Relaxed structures from a DFT study of W(CO)6 adsorbed on bare AlN(10-10)

They can include metastable forms and reference structures, such as a clean host or a free molecule. Learned potentials proposed many of the starting structures, and made any amorphous part.

A slab (Al48C6N48O6W), relaxed in r2SCAN+rVV10 with the first 48 atoms held:
109
Lattice="10.556 0 0 -4.6852 8.7729 0 0 0 30" pbc="T T F"
N 8.3 0.931 5.001
N 0.482 2.393 5
N 3.22 3.856 5
N 5.958 5.318 5
N -1.861 6.78 5
N 0.877 8.242 5
Al 1.306 0.851 5.201
Al 4.044 2.313 5.201
Al 6.782 3.775 5.202
Al -1.037 5.237 5.201
Al 1.701 6.699 5.201
Al 4.439 8.161 5.201
Al 6.656 0.716 5.763
N 3.024 0.928 5.84
Al -1.162 2.178 5.763
N 5.762 2.39 5.841
Al 1.576 3.64 5.763
N -2.057 3.853 5.841
Al 4.313 5.102 5.763
N 0.681 5.315 5.84
Al -3.505 6.564 5.763
N 3.419 6.777 5.84
Al -0.767 8.026 5.763
N -4.399 8.239 5.84
N 6.92 0.221 7.64
N -0.898 1.683 7.64
N 1.84 3.146 7.64
N 4.577 4.608 7.64
N -3.241 6.07 7.64
N -0.503 7.532 7.64
Al -0.009 0.019 7.68
Al 2.728 1.482 7.68
Al 5.466 2.944 7.681
Al -2.352 4.406 7.681
Al 0.386 5.868 7.68
Al 3.123 7.33 7.68
Al 5.277 0.003 8.512
N 1.644 0.218 8.535
Al 8.015 1.465 8.512
N 4.381 1.681 8.535
Al 0.197 2.927 8.512
N 7.119 3.143 8.536
Al 2.934 4.389 8.512
N -0.699 4.605 8.535
Al 5.673 5.851 8.512
N 2.038 6.067 8.535
Al -2.146 7.314 8.512
N 4.777 7.529 8.535
Al 1.369 0.749 10.312
N 8.279 0.948 10.335
Al 4.112 2.202 10.334
N 0.459 2.41 10.315
Al 6.84 3.654 10.347
N 3.209 3.882 10.317
Al -0.975 5.132 10.345
N 5.948 5.334 10.318
Al 1.763 6.597 10.35
N -1.871 6.802 10.319
Al 4.485 8.053 10.323
N 0.87 8.268 10.339
Al 6.629 0.753 11.248
N 3.002 0.935 11.192
Al 9.35 2.24 11.199
N 5.742 2.416 11.219
Al 1.535 3.698 11.165
N -2.08 3.9 11.211
Al 4.314 5.125 11.194
N 0.665 5.366 11.216
Al -3.493 6.545 11.204
Al -0.78 8.035 11.216
N -4.394 8.226 11.185
N 3.431 6.814 11.255
Al -0.01 0.061 12.873
N 1.857 3.153 12.941
Al 2.815 1.559 12.955
N 9.66 1.659 12.972
N 4.601 4.589 13.013
N 7.318 6.052 13.037
N -0.555 7.509 13.043
N 6.885 0.182 13.098
Al 5.522 2.873 13.102
Al -2.302 4.32 13.11
Al 0.382 5.821 13.114
Al 3.054 7.299 13.071
Al 2.881 4.487 13.64
Al 5.15 0.068 13.845
N 1.611 0.316 13.834
N 4.369 1.669 13.841
Al 0.196 2.976 13.818
Al 8.014 1.478 13.895
N 7.164 3.065 13.86
N -0.665 4.546 13.86
Al 5.709 5.761 13.854
N 2.06 6.033 13.876
Al -2.196 7.316 13.886
N 4.854 7.508 13.957
C 1.278 0.8 15.116
C 4.971 8.225 15.135
O 8.859 0.417 15.34
O 0.85 1.988 15.255
O 5.774 5.266 15.673
O -0.398 8.184 15.839
C -1.56 7.934 16.006
C 6.318 6.171 16.274
W -3.495 7.919 16.499
C -0.078 0.271 17.682
O 9.836 0.932 18.347
C -2.628 7.531 18.268
O -2.147 7.334 19.288

A slab (Al48C6N48O6W), relaxed in r2SCAN+rVV10 with the first 48 atoms held:
109
Lattice="10.556 0 0 -4.6852 8.7729 0 0 0 30" pbc="T T F"
N 8.3 0.931 5.001
N 0.482 2.393 5
N 3.22 3.856 5
N 5.958 5.318 5
N -1.861 6.78 5
N 0.877 8.242 5
Al 1.306 0.851 5.201
Al 4.044 2.313 5.201
Al 6.782 3.775 5.202
Al -1.037 5.237 5.201
Al 1.701 6.699 5.201
Al 4.439 8.161 5.201
Al 6.656 0.716 5.763
N 3.024 0.928 5.84
Al -1.162 2.178 5.763
N 5.762 2.39 5.841
Al 1.576 3.64 5.763
N -2.057 3.853 5.841
Al 4.313 5.102 5.763
N 0.681 5.315 5.84
Al -3.505 6.564 5.763
N 3.419 6.777 5.84
Al -0.767 8.026 5.763
N -4.399 8.239 5.84
N 6.92 0.221 7.64
N -0.898 1.683 7.64
N 1.84 3.146 7.64
N 4.577 4.608 7.64
N -3.241 6.07 7.64
N -0.503 7.532 7.64
Al -0.009 0.019 7.68
Al 2.728 1.482 7.68
Al 5.466 2.944 7.681
Al -2.352 4.406 7.681
Al 0.386 5.868 7.68
Al 3.123 7.33 7.68
Al 5.277 0.003 8.512
N 1.644 0.218 8.535
Al 8.015 1.465 8.512
N 4.381 1.681 8.535
Al 0.197 2.927 8.512
N 7.119 3.143 8.536
Al 2.934 4.389 8.512
N -0.699 4.605 8.535
Al 5.673 5.851 8.512
N 2.038 6.067 8.535
Al -2.146 7.314 8.512
N 4.777 7.529 8.535
Al 1.365 0.738 10.349
N 8.287 0.95 10.315
Al 4.104 2.198 10.339
N 0.463 2.41 10.328
Al 6.837 3.666 10.319
N 3.209 3.878 10.332
Al -0.976 5.132 10.32
N 5.951 5.34 10.322
Al 1.766 6.589 10.341
N -1.873 6.805 10.331
Al 4.493 8.05 10.344
N 0.868 8.263 10.33
Al 6.659 0.731 11.215
N 3.013 0.959 11.216
Al 9.378 2.174 11.212
N 5.774 2.413 11.203
Al 1.549 3.66 11.197
N 8.489 3.859 11.191
Al 4.298 5.157 11.195
N 0.657 5.335 11.204
Al 7.013 6.62 11.189
N 3.398 6.81 11.219
Al -0.776 8.071 11.201
N 6.129 8.278 11.221
Al -2.304 4.434 12.928
N 6.941 0.216 13.027
N 9.61 1.684 13.048
Al 5.396 2.896 12.982
N 1.817 3.132 13.036
N 4.596 4.584 12.997
Al 0.439 5.852 13.025
N -3.192 6.055 13.001
Al 2.752 1.465 13.092
Al 3.166 7.286 13.111
N -0.485 7.493 13.056
Al 5.842 8.747 13.109
Al -2.225 7.475 13.635
O -0.666 4.536 13.652
Al 2.888 4.487 13.654
Al 5.255 0.072 13.827
N 1.633 0.233 13.833
N 4.41 1.657 13.826
N 2.039 6.019 13.839
Al 7.98 1.46 13.911
Al 0.174 2.928 13.861
N 7.138 3.198 13.871
Al 5.68 5.863 13.883
N 4.816 7.448 13.873
C 6.881 3.637 15.179
O 6.306 4.779 15.309
O 1.183 8.523 15.634
N -0.062 2.651 15.71
C 6.612 0.636 15.98
C -1.127 2.427 16.156
W 7.424 2.195 16.788
C 5.472 2.461 17.277
O 4.366 2.657 17.491
C 7.651 3.732 18.194
C 8.065 0.927 18.253
O 7.687 4.528 19.004
O 8.415 0.207 19.07
